With TPSS, we obtain for Zr4Ir7Ge6 (space group Im-3m) (remark: doubtful: it includes the strain energy of another functional's geometry) an enthalpy of formation of -0.82 eV atom⁻¹. With DFT (PBEsol), we obtain for Mg₂FeCu₃ (space group R-3m, #166) (remark: not the ground state) an enthalpy of formation of 0.05 eV atom⁻¹.